Simulation summary

r2SCAN with HSE06 band edges run on MgO6Pd2Pt [Cmmm], Vac_Pd (remark: further charges may be stable) finished: (2-/1-) double acceptor level above the valence band = 0.06 eV, (2-/1-) double acceptor level below the conduction band = 0.43 eV, (3-/2-) triple acceptor level above the valence band = 0.32 eV, (3-/2-) triple acceptor level below the conduction band = 0.17 eV, (4-/3-) transition level above the valence band = 0.45 eV, (4-/3-) transition level below the conduction band = 0.04 eV
HSE run on O4WY [Cmmm], (131) slab, O termination above YWO2, from the bulk band edges finished: ionisation energy = 4.80 eV
r2SCAN with HSE06 band edges run on SrSiO3 [Pm-3m], P on Si's site finished: E_ZPL (hole capture, initial charge -1) = 3.61 eV, structural relaxation energy after a defect of charge -1 captures a hole = 1.47 eV, mean phonon energy ħω for hole capture at q = -1 = 91 meV, lower bound on the electron–phonon coupling strength (Huang–Rhys S) for hole capture at defect charge -1 = 16.1, classical hole capture barrier from the configuration coordinate diagram (initial charge -1) = 0.77 eV, photoluminescence peak energy for radiative recombination of a valence-band hole with the defect in charge state -1 = 2.14 eV
r²SCAN run on C2DyKO6 [C2/c], (110) slab, O termination above K, from the bulk band edges (remark: 4f levels left out) finished: conduction band minimum below the vacuum level = 2.14 eV
PBE0 run on monoclinic HfO2 [P21/c], Mg on Hf's site next to Mg on Hf's site finished: E_bind (Mg_Hf′′ + Mg_Hf^× -> (Mg_Hf-Mg_Hf)′′, isolated defects minus complex) = 0.67 eV
r²SCAN run on Ga2MgRu2 [P4/mbm], (110) slab, half a plane of Mg termination above Ru finished: outward shift δz of outer Mg atoms with respect to mid-slab = -0.12 Å
r²SCAN run on Ca2TiO4 [Pnma], (010) surface, ending in half a plane of Ca over O finished: calculated surface gap = 3.77 eV
r2SCAN with HSE06 band edges run on lanthanum diarsenide [Cc] finished: p-type doping limit above the VBM = -0.19 eV
r²SCAN run on MnRh2Zr [P4/mmm], (111) slab, MnRh2Zr termination above MnRh2Zr finished: local moment on the manganese atoms nearest the surface = 4.21 Bohr magnetons, local moment on the rhodium atoms nearest the surface = 0.27 Bohr magnetons
r2SCAN on a learned potential's paths run on ytterbium tetraboride [P4/mbm], boron vacancy diffusion, path: the easiest that leads in all three directions finished: migration energy for three-dimensional diffusion = 1.64 eV
r2SCAN with HSE06 band edges run on 15R-zinc(II) sulfide, Ho_Zn, under growth conditions most conducive to the defect, on the 3a site at (0, 0, 0.4) finished: formation energy with the Fermi level at midgap = 1.07 eV
HSE run on Cu2O5W [C2/m], (10-1) slab, O termination above O, from the bulk band edges finished: ionisation energy = 8.07 eV